When monoclinic BaPb$_2$MnBr$_8$ (P2/m) is calculated with r2SCAN+U+rVV10, the average Bader volume of Ba is 28.5 Å^3, the average Bader volume of Pb is 25.6 Å^3, the average Bader volume of Mn is 12.6 Å^3 and the average Bader volume of Br is 39.9 Å^3.
When monoclinic protactinium tetraiodide (C2/c) is calculated with r2SCAN+rVV10, the average Bader volume of Pa is 22.7 Å^3 and the average Bader volume of I is 50.3 Å^3.
When La2WO6 (P212121) is calculated with DFT (r2SCAN), the average Bader volume of La is 18.7 Å^3, the average Bader volume of W is 8.7 Å^3 and the average Bader volume of O is 14.6 Å^3.
We ran DFT (r2SCAN) on VFeAs2 (Pmc2_1) and found that its average Bader volume of V is 10.3 Å^3, its average Bader volume of Fe is 11.3 Å^3 and its average Bader volume of As is 20.2 Å^3.
When monoclinic FeCo$_3$Pt (P2$_1$/m) is calculated with DFT (r2SCAN), the average Bader volume of Fe is 10.4 Å^3, the average Bader volume of Co is 10.9 Å^3 and the average Bader volume of Pt is 17.4 Å^3.
When La3Mg2Ag (Cmmm) is calculated with DFT (r2SCAN), the average Bader volume of La is 30.2 Å^3, the average Bader volume of Mg is 28.1 Å^3 and the average Bader volume of Ag is 33.9 Å^3.
When BiCuO3 (Pnma) is calculated with DFT (r2SCAN), the average Bader volume of Bi is 20.6 Å^3, the average Bader volume of Cu is 10.5 Å^3 and the average Bader volume of O is 13.7 Å^3.
When Rb2MoO2F4 (Cmc21) is calculated with DFT (r2SCAN), the average Bader volume of Rb is 24.5 Å^3, the average Bader volume of Mo is 8.6 Å^3, the average Bader volume of O is 16.1 Å^3 and the average Bader volume of F is 15.0 Å^3.
We ran DFT (r2SCAN) on monoclinic AmSbO$_4$ (P2$_1$/c) and found that its average Bader volume of Am is 17.4 Å^3, its average Bader volume of Sb is 9.1 Å^3 and its average Bader volume of O is 13.2 Å^3.
When tetragonal AgZn (I4$_1$/amd) is calculated with DFT (r2SCAN), the average Bader volume of Ag is 17.6 Å^3 and the average Bader volume of Zn is 13.6 Å^3.
When trigonal TlPaTeO$_6$ (P$\bar{3}$1c) is calculated with DFT (r2SCAN), the average Bader volume of Tl is 32.1 Å^3, the average Bader volume of Pa is 17.0 Å^3, the average Bader volume of Te is 8.7 Å^3 and the average Bader volume of O is 17.2 Å^3.
We ran DFT (r2SCAN) on hexagonal YNiCu (P$\bar{6}$m2) and found that its average Bader volume of Y is 15.4 Å^3, its average Bader volume of Ni is 19.0 Å^3 and its average Bader volume of Cu is 18.3 Å^3.
When rhombohedral BaSc$_2$Ni$_9$ (R$\bar{3}$m) is calculated with DFT (r2SCAN), the average Bader volume of Ba is 20.2 Å^3, the average Bader volume of Sc is 10.8 Å^3 and the average Bader volume of Ni is 13.9 Å^3.
When orthorhombic V$_5$Mn$_6$Ge (Cmmm) is calculated with DFT (r2SCAN), the average Bader volume of V is 11.7 Å^3, the average Bader volume of Mn is 14.2 Å^3 and the average Bader volume of Ge is 17.7 Å^3.
We ran DFT (r2SCAN) on tetragonal tin(IV) fluoride (I4$_1$/amd) and found that its average Bader volume of Sn is 8.8 Å^3 and its average Bader volume of F is 12.5 Å^3.
We ran r2SCAN+rVV10 on Sr2Ag4BiSb3 (P-4m2) and found that its average Bader volume of Sr is 21.1 Å^3, its average Bader volume of Ag is 23.3 Å^3, its average Bader volume of Bi is 31.0 Å^3 and its average Bader volume of Sb is 32.0 Å^3.
When monoclinic AgCrTeO$_6$ (Cc) is calculated with DFT (r2SCAN), the average Bader volume of Ag is 15.7 Å^3, the average Bader volume of Cr is 6.8 Å^3, the average Bader volume of Te is 8.7 Å^3 and the average Bader volume of O is 12.8 Å^3.
When orthorhombic Y$_6$ZnSe$_4$ (Cmcm) is calculated with r2SCAN+rVV10, the average Bader volume of Y is 18.6 Å^3, the average Bader volume of Zn is 38.7 Å^3 and the average Bader volume of Se is 30.9 Å^3.
When orthorhombic K$_2$AgPbBr$_5$ (Cmc2$_1$) is calculated with r2SCAN+rVV10, the average Bader volume of K is 21.8 Å^3, the average Bader volume of Ag is 23.5 Å^3, the average Bader volume of Pb is 25.2 Å^3 and the average Bader volume of Br is 38.4 Å^3.
When orthorhombic BaAu$_3$Ga$_2$ (Cmcm) is calculated with DFT (r2SCAN), the average Bader volume of Ba is 26.9 Å^3, the average Bader volume of Au is 25.3 Å^3 and the average Bader volume of Ga is 14.7 Å^3.
When tetragonal Ba$_2$Pd$_4$In$_3$Bi (P$\bar{4}$m2) is calculated with DFT (r2SCAN), the average Bader volume of Ba is 27.0 Å^3, the average Bader volume of Pd is 25.1 Å^3, the average Bader volume of In is 23.0 Å^3 and the average Bader volume of Bi is 28.7 Å^3.
When LiRaFeF6 (P312) is calculated with r2SCAN+U, the average Bader volume of Li is 3.0 Å^3, the average Bader volume of Ra is 30.0 Å^3, the average Bader volume of Fe is 7.3 Å^3 and the average Bader volume of F is 16.0 Å^3.
We ran DFT (r2SCAN) on hexagonal La$_{15}$FeGe$_9$ (P6$_3$mc) and found that its average Bader volume of La is 26.9 Å^3, its average Bader volume of Fe is 20.2 Å^3 and its average Bader volume of Ge is 35.7 Å^3.
We ran DFT (r2SCAN) on double perovskite Sm$_2$MgIrO$_6$ and found that its average Bader volume of Sm is 14.7 Å^3, its average Bader volume of Mg is 4.4 Å^3, its average Bader volume of Ir is 11.9 Å^3 and its average Bader volume of O is 12.2 Å^3.